Zn substituting for Rh at the Σ5 (310)[001] symmetric tilt grain boundary in CsCl-type RhAl, substituting for Rh 1.3 Å from the boundary plane, one solute atom per 0.84 nm² by r2SCAN (remark: not checked against measurements) -> segregation energy relative to a substitutional site in bulk RhAl (negative = favorable segregation) -1.63 eV